Simulation summary

According to SCAN+rVV10, monoclinic HgFr4AsP [P2_1/m] (remark: doubtful: it includes the strain energy of another functional's geometry) has a formation energy of -0.48 eV per atom.
At the rVV10 level, monoclinic ZrHf4STe9 [Cm] shows a formation energy of -0.86 eV per atom.
According to SevenNet-l3i5 (machine-learned potential), orthorhombic PtLaMg2 [Cmcm] has a formation energy of -0.72 eV per atom.
According to r2SCAN, monoclinic Cd3ZnMgSTe4 [Cc] has a formation energy of -0.71 eV per atom.
According to HSE06, La2PtAl [R3m] (remark: doubtful: it includes the strain energy of another functional's geometry) has a formation energy of -0.83 eV per atom.
At the HSE06 level, hexagonal LuKO2 [P6_3/mmc] shows a formation energy of -2.83 eV per atom.
At the MACE-MPA-0+D3(BJ) (machine-learned potential) level, monoclinic Mg2GeSiO6 [Cc] shows a formation energy of -2.71 eV per atom.
According to PET-OMat-S (machine-learned potential), tetragonal Ni2PdPt3Fe6 [P4/mmm] has a formation energy of -0.12 eV per atom.
According to MACE-MPA-0 (machine-learned potential), monoclinic FeMnS3 [P2_1/m] has a formation energy of -0.49 eV per atom.
According to PET-OMAD-S (machine-learned potential), cubic Ba4TeSe3 [Im-3m] has a formation energy of -1.78 eV per atom.
According to r²SCAN+rVV10, trigonal Al6Ti12C5N [P-31m] (remark: doubtful: it includes the strain energy of another functional's geometry) has a formation energy of -0.91 eV per atom.
According to HSE06, orthorhombic Zr4C2NO [Cmmm] has a formation energy of -1.69 eV per atom.
According to PBEsol, orthorhombic AgCuBa4O8 [Cmmm] has a formation energy of -1.79 eV per atom.
According to HSE06, trigonal LaCa4Sr2 [P3m1] (remark: doubtful: it includes the strain energy of another functional's geometry) has a formation energy of 0.06 eV per atom.
According to PET-MAD-S 1.6 (machine-learned potential), tetragonal GaAl3In4Zr8 [I4/mmm] has a formation energy of -0.49 eV per atom.
According to MS1, orthorhombic Al3Cu3IrCo2 [Fmm2] (remark: doubtful: it includes the strain energy of another functional's geometry) has a formation energy of -0.31 eV per atom.
According to HSE06, trigonal Au2ScYGe2 [P3m1] (remark: doubtful: it includes the strain energy of another functional's geometry) has a formation energy of -0.87 eV per atom.
At the LAK level, Ba2AgSbO6 [I4/m] shows a formation energy of -2.01 eV per atom.
At the PET-OMat-S (machine-learned potential) level, monoclinic RhSr3C3P2N [Pm] shows a formation energy of -0.35 eV per atom.
According to SevenNet-0 (machine-learned potential), Ta2CoSi2 [C2/m] has a formation energy of -0.66 eV per atom.
At the PET-OMat-S (machine-learned potential) level, orthorhombic VTiZrN4 [Cmc2_1] shows a formation energy of -1.35 eV per atom.
At the HSE06 level, orthorhombic Zn3Al3Y4 [Amm2] (remark: doubtful: it includes the strain energy of another functional's geometry) shows a formation energy of -0.48 eV per atom.
At the r2SCAN level, tetragonal Zn5ScMg4 [P4/mmm] shows a formation energy of -0.15 eV per atom.
According to PBEsol, triclinic Al2B2PSbAs2 [P1] (remark: doubtful: it relaxed to a cell whose proportions differ from the given one's by over 8%) has a formation energy of 0.08 eV per atom.